amorphous Si3N4, point defect S_N / HSE06 (remark: this method missed its lab check in oxides; a learned potential made the glass; only 3 of 6 sites gave a value) / σ of the vertical level E − E_V over sites, q = +1 → 0: 0.28 eV / σ of the vertical level E − E_V over sites, q = 0 → +1: 0.68 eV / σ of the vertical level E − E_V over sites, q = 0 → -1: 0.71 eV
amorphous hafnium-oxygen (33.3 at.% Hf and 66.7 at.% O), point defect C_Hf / HSE06 (remark: this method missed its lab check; a learned potential made the glass; only 3 of 6 sites gave a value) / σ of the vertical level E − E_V over sites, q = -1 → -2: 0.58 eV